First-principles data

Crystal  Symmetry  System  Theory  K0 [GPa]
Li8TlPb  R-3m  no spin  r²SCAN  23